DFT results

HISS predicts that the oxygen vacancy with an added fluorine atom near the interface of monoclinic HfO2(001) deposited on amorphous SiO2 (a-SiO2 side of interface 1, d = 6.2 Å) (remark: one site in one model; shallow levels aren't counted) has a stable charge with the Fermi level at the VBM of monoclinic HfO2 of 1 e and a stable charge with the Fermi level at the CBM of monoclinic HfO2 of -1 e.